First-principles data

We ran PBEsol on orthorhombic AsCu6SbSe8 [Amm2] (+1.5% biaxial strain parallel to (001)) and found that its computed band gap is 0.00 eV.